Task: estimate the r2SCAN+rVV10 result for F2NbS2 (space group P-1, #2).
Answer: K/μ 1.78, speed of sound (longitudinal) 4.36 km/s, S-wave velocity VS 2.47 km/s, average elastic wave velocity vm 2.74 km/s, θD 321 K and κL,min 0.80 W/(m·K)

Task: estimate the r2SCAN+rVV10 result for C20H20N4O18Tb2 (space group P-1, #2).
Answer: K/μ 2.14, speed of sound (longitudinal) 4.17 km/s, S-wave velocity VS 2.24 km/s, average elastic wave velocity vm 2.50 km/s, θD 356 K and κL,min 1.1 W/(m·K)